DFT results

With r2SCAN, we obtain for hexagonal ordered Ba₀.₅Sr₀.₅Hg₂ [P6/mmm] an ε′(633 nm) of -6.9 and an imaginary part of the dielectric constant at a wavelength of 633 nm of 12.

With r2SCAN, we obtain for tetragonal ScGa₂Sn [P4/mmm] an ε′(633 nm) of -16 and an imaginary part of the dielectric constant at a wavelength of 633 nm of 31.

With r2SCAN, we obtain for Ti3Pd12Zn [P4/mmm] an ε′(633 nm) of -5.5 and an imaginary part of the dielectric constant at a wavelength of 633 nm of 46.

Calculations on tetragonal HoSe₂ [P4/nmm] with r2SCAN yield an ε′(633 nm) of 1.2 and an imaginary part of the dielectric constant at a wavelength of 633 nm of 1.8.